First-principles data

1. non-crystalline In–Ga–Zn oxide with [In]:[Ga]:[Zn] = 1:3:2, O atom (bonded to 3 Ga; 3.30 Å from the defect) at an O vacancy (charge +2; the missing O was bonded to 1 In and 2 Ga; nearest metals Ga at 2.2 Å, In at 2.6 Å, Ga at 3.0 Å, Zn at 3.4 Å and In at 3.5 Å): r²SCAN (remark: such values missed their lab check; a learned potential made the glass; includes a lasting rearrangement of the glass) oxygen-17 quadrupolar coupling C_Q 5.19 MHz, electric-field-gradient (EFG) asymmetry η 0.28
2. (100)-oriented Si0.5Ge0.5 with a 2×1 surface whose dimer atoms each carry one H, etch step (*Ge)(*GeH)(*Si)Si(OH) + H2O(g) + H2O(g) → (*Ge)(*GeH)Si(OH)2 + *SiH + H2O(g) (H2O breaking the Si-Si back bond, with a second H2O as the proton's relay), initial d(Si–O) = 1.66 Å, d(Si–Si) = 2.36 Å, d(Si–Ge) = 2.41 and 2.47 Å at the reacting Si, 2.36 Å bond cleaved, 1.22 nm² supercell: RPBE//r2SCAN+rVV10 (remark: r2SCAN+rVV10 missed its lab check on barriers; one random arrangement of the alloy) E_act (adsorbed reactants → TS) 1.74 eV, ΔE‡ measured from the separated reactants 1.54 eV, reverse activation barrier with respect to the adsorbed final state 1.45 eV
3. Bi single atom on divacancy-defective freestanding h-BN monolayer, activated state for permeation through the membrane: r2SCAN+rVV10 distance of the atom from the monolayer mid-plane 0.00 Å, QTAIM charge of Bi 0.83 e, m_Hirshfeld(Bi) 0.46 μB, total magnetisation 1 μB, d_min(Bi–N) 2.13 Å, d_min(Bi–B) 2.17 Å
4. BN [F-43m], slip by 1/2[1-10] on (110): r²SCAN (remark: not checked against measurements; the true top may lie between two points) γ_usf, relaxed parallel as well as perpendicular to the slip plane 5834 mJ/m², fractional slip displacement at the energy maximum, with lateral as well as normal relaxation 0.5
5. gaseous SiEtF2, name: ethyldifluorosilicon: ωB97X-D3(BJ) ZPE 1.950 eV
6. removal of CO from gaseous CoI(CO) to leave CoI: B2GP-PLYP-D3(BJ)//ωB97X-D3(BJ) (remark: not checked against measurements) bond dissociation energy D_0 1.90 eV
7. gaseous Sc(NH2)3, name: triamidoscandium: B2GP-PLYP-D3(BJ)//ωB97X-D3(BJ) (remark: not checked against measurements; the ion is at best metastable) EA_ad 0.07 eV, VDE of the anion 0.36 eV
8. non-crystalline In–Ga–Zn oxide with [In]:[Ga]:[Zn] = 2:1:2, Zn atom (bonded to 5 O; 3.47 Å from the defect) at an O vacancy holding one H (charge +1; as H on metal; the missing O was bonded to 1 In, 1 Ga and 1 Zn; nearest metals Ga at 1.6 Å, Zn at 2.0 Å, In at 2.4 Å, Zn at 3.5 Å and Zn at 3.7 Å): HSE06 on r2SCAN geometries (remark: such values missed their lab check; a learned potential made the glass) ⁶⁷Zn quadrupolar coupling constant C_Q -15.0 MHz
9. gaseous WO(OMe)⁺, triplet, cation of: methoxooxotungsten: r2SCAN-D4//ωB97X-D3(BJ) (remark: the singlet is spin-contaminated, so the true gap may differ much; a ground state's spin is unsure) relative electronic energy of the singlet (triplet = 0) 0.10 eV
10. rearranged clean β-Ga2O3(010) + 2.9 adsorbed HF per nm², cell area 1.37 nm²: r2SCAN+rVV10 (remark: a rebuilt layer, which a real surface needn't reach; from a provisional projection) baseline mean ICOHP per surviving Ga–O back bond, prior to modification, surface Ga that goes on to bond 1 added F -5.10 eV, ⟨ICOHP⟩ of intact Ga–O backbonds, after modification, surface Ga with 1 added F -4.80 eV
11. V_O near the a-HfO2/a-InGaZn4O7 interface, 1.0 Å from interface 1 in a-HfO2, coordinated by 2 Hf and 1 Zn: HSE (remark: one site in one model; one charge is only metastable; the defect moves or rebonds away from this site; not converged with the cell's size; a lower structure may be missing; this method missed its lab check; includes rebonding) configuration-coordinate difference ΔQ between the +2 and 0 charge states 23.0 amu^½ Å
12. short-circuited capacitor of tetragonal P4mm PbTiO3(001) with Ir-terminated IrAl(001) electrodes, PbO-terminated film of 17 cation planes, IrAl electrodes (CsCl structure) coherently strained to the film, sharp interfaces, monodomain: PBEsol on r2SCAN+rVV10 geometries (remark: not checked against measurements; the electrode is strained by up to 8.3%; sensitive to the k-mesh) electric field across the film thickness (negative when opposing the polarisation) -0.1 MV/cm